Mg3Sb2As4 (space group C2/m, No. 12)
functional: r²SCAN+rVV10
computed E_gap: 0.00 eV

YZnGaO4 (space group P4122)
functional: r²SCAN
cell volume per atom: 12.1 Å^3/atom

Cu3MgSi4O12 (space group P21/m, No. 11)
functional: r²SCAN+U
largest local moment: 0.74 μB
μ_0M_s: 0.00 T
magnetic energy difference ΔE = E_other − EFM (lowest-energy other order): -1.3 meV per magnetic atom

SbAs (space group Pmna, No. 53)
functional: r²SCAN+rVV10
modulus of elasticity in shear: 14 GPa
E: 35 GPa

Zn11Cr4TiN16 (space group P-4, No. 81), double counting: following, bands: pbesol, kelvin: 600
functional: PBEsol+DMFT at 600 K
percentage of magnetic-ion-derived states at the poorer edge of the DMFT gap Eg, reported as 0 if Eg is zero or set by a wide band: 0.00 %

MnIrAs (space group F-43m, No. 216)
functional: r²SCAN
volumetric mass density: 10.72 g cm⁻³
cohesive energy: 4.75 eV per atom
density of states at the Fermi level: 0.419 per eV per atom

MnCo2Ir (space group Cmcm, No. 63)
functional: r²SCAN
largest local moment: 3.62 μB
μ_0M_s: 1.99 T
spin polarization ratio at the Fermi energy (absolute value): 54 %
magnetic energy difference ΔE = E_other − EFM (lowest-energy other order): 161 meV per magnetic atom

Mo2N3 (space group Cmc21, No. 36)
functional: r²SCAN
formation energy per atom: -0.21 eV per atom

Fr5InTe4 (space group I222, No. 23)
functional: HSE
computed smallest direct gap: 2.26 eV

Rb10MnGa9O20(OH)4 (space group P1)
functional: r²SCAN+rVV10
formation energy per atom: -1.88 eV per atom

Li16CuTi5Nb2Si8O39(O2) (space group P1, No. 1)
functional: r²SCAN
bulk modulus K: 91 GPa

Ti2Mn2FeAl (space group Cmcm), (101) surface
functional: r²SCAN
electron work function: 4.21 eV

Ca2AlVO6 (space group Cc, No. 9)
functional: r²SCAN
magnetization M: 0.00 μB/atom

Y5B2 (space group Cmmm, No. 65)
functional: r²SCAN
remark: the magnetic order is undecided
magnetization M: 0.08 μB/atom

Ti2CrSn4 (space group C2/m)
functional: r²SCAN
volumetric mass density: 6.83 g cm⁻³
energy above the convex hull of competing phases: 73 meV/atom
cohesive energy: 3.84 eV per atom
density of states at the Fermi level: 0.48 per eV per atom

CaMnO2 (space group C2/c, No. 15)
functional: r²SCAN+U
magnetization M: 0.00 μB/atom